Crystal  Symmetry  Method  ρ_calc [g/cc]  Energy relative to the most stable decomposition products [meV per atom]
triclinic Cu1 F6 Mn1  P-1  r2SCAN+U  4.18  -47